| crystal | symmetry | case | method | result |
|---|---|---|---|---|
| TaNb14Mo | P4/mmm | neutral Mo-on-Nb antisite (site 4 of 5), 32-atom cell | HSE | DOS within ~0.4 eV of EF 1.085 states/eV per atom |
| Cr2Hf2N5Zr | R-3m | - | r2SCAN+rVV10 | DOS within ~0.4 eV of EF 0.273 states/eV per atom; near-EF spin polarization 0.96 %; largest atomic spin magnetic moment 2.559 μ_B |
| Nb2CrMn | P4/mmm | - | r²SCAN | DOS within ~0.4 eV of EF 0.690 states/eV per atom |
| Ga3NiSr | I4mm | - | r2SCAN+rVV10 | DOS within ~0.4 eV of EF 0.475 states/eV per atom |
| Al2Nb | P2/m | - | r²SCAN | DOS within ~0.4 eV of EF 0.385 states/eV per atom |
| bcc vanadium | - | Ni(V) defect, 1 in 32 | r2SCAN+rVV10 | DOS within ~0.4 eV of EF 1.462 states/eV per atom |
| La8Sb5Si | I-4 | Vac(La) (q = 0) defect (9-fold site), 28-atom cell | r2SCAN+SOC | DOS within ~0.4 eV of EF 0.789 states/eV per atom |
| AsSTh | P4/nmm | Vac(S) (q = 0) defect, 24-atom cell | HSE | DOS within ~0.4 eV of EF 0.320 states/eV per atom |
| Sn3Ge2 | Cm | - | LDA | DOS within ~0.4 eV of EF 0.449 states/eV per atom; polycrystalline shear modulus in the Voigt-Reuss-Hill approximation 30.34 GPa; Young's modulus (Voigt–Reuss–Hill average) 78.58 GPa; Hill-averaged Poisson ratio 0.295 |
| TiRhPtCu | P-1 | - | SCAN+rVV10 | DOS within ~0.4 eV of EF 0.289 states/eV per atom |
| HfTiTe4 | Imma | - | r2SCAN+SOC | DOS within ~0.4 eV of EF 0.369 states/eV per atom |
| Ir2NiO6 | P4_2/mnm | - | BEEF-vdW | DOS within ~0.4 eV of EF 0.567 states/eV per atom; near-EF spin polarization 20.67 %; largest atomic spin magnetic moment 1.110 μ_B |